Computed values

| compound | system | method | remark | quadrupole coupling C_Q of ⁶⁷Zn [MHz] | field-gradient asymmetry η |
|---|---|---|---|---|---|
| amorphous InGaZnO$_4$ cooled from the melt at 270 K/ps | Zn atom (bonded to 4 O; to 5 O without the defect; 2.53 Å from the defect) at an O vacancy (charge 0; the missing O was bonded to 1 In, 1 Ga and 1 Zn; nearest metals Ga at 1.6 Å, In at 2.4 Å, Zn at 2.5 Å, Zn at 2.8 Å and In at 3.0 Å) | r2SCAN | such values missed their lab check; a learned potential made the glass; it may ionize in a larger cell | 41.7 | 0.25 |